DFT results

## RbSb in P2₁2₁2₁, No. 19, (001) facet, film thickness 6.4 Å
HSE06 hybrid DFT results
electron affinity: 1.17 eV

## Cs2Li3Br5 in C2/m, (010) surface, 4.3 Å film
DFT (PBEsol) results
electron affinity: 1.84 eV

## cotunnite-type europium(II) chloride, (010) facet, film thickness 4.4 Å
HSE06 hybrid DFT results
electron affinity: 1.87 eV

## BaAg₂SiS₂Te₂ in C2, No. 5, (100) facet, film thickness 10.7 Å
HSE06 hybrid DFT results
electron affinity: 3.40 eV